BST50 (BaSrTi2O6) (Fm-3m), ε_[111] = +3%, uniaxial
functional: rigid-ion Morse (force field)
mean atomic volume: 13 Å³/atom

BiRuFe2O6 (R3)
functional: SevenNet-l3i5 (machine-learned potential)
single-crystal elastic constant C44: 39.14 GPa
VRH Poisson's ratio: 0.369
isotropic aggregate V_P: 5.212 km s⁻¹
isotropic aggregate V_S: 2.375 km s⁻¹
θ_D from the mean sound velocity: 345.5 K

wurtzite silicon carbide, starting from the wurtzite structure
functional: PBE
bulk modulus: 214 GPa
experiment: SiC (phase not stated): bulk modulus 227 GPa

BSb (P4/nmm)
functional: rev-vdW-DF2
crystallographic density D_x: 6.057 g cm⁻³
average nearest-neighbour interatomic distance: 2.207 Å
a-axis length: 2.862 Å
lattice parameter c: 8.872 Å
mean bond length between the B site and its 12 nearest neighbours: 2.720 Å

SrNiSi2O6 (C2/c)
functional: PBE+U
ΔE_f: -2.9 eV atom⁻¹

Heusler ScCu2In
functional: PBE
θ_D from the mean sound velocity: 325.6 K

Er3MnCo5 (R-3)
functional: PBE
a-axis length: 7.624 Å
lattice parameter c: 17.41 Å

InGaSb2 (P3m1), (0001) biaxial strain, ε = +1%
functional: PBEsol
remark: without LO-TO splitting
top zone-centre optical mode: 202 cm^-1

Fe8Co7Ni (P4/mmm), (001) in-plane biaxial strain of +2%, no out-of-plane cell relaxation
functional: MACE-MPA-0 (machine-learned potential)
strain-induced change in total energy: 12.90 meV/atom
direction-averaged in-plane stress σ_ip (positive for tension): 8.515 GPa

L12 Ni3Ge
functional: MS2
remark: doubtful
electronic DOS in a window of about ±0.2 eV centered on the Fermi energy: 0.526 states/eV per atom

HgMnSeTe (P3m1)
functional: PBEsol
magnetic moment per atom: 1.2 μB/atom

CoPtCu2 (Pmmm)
functional: revPBE
electronic DOS in a window of about ±0.2 eV centered on the Fermi energy: 1.061 states/eV per atom
mean Fermi velocity ⟨v_F⟩: 2.632 10⁵ m/s
spin polarization near the Fermi level: -72.16 %
largest on-site spin moment: 1.832 μB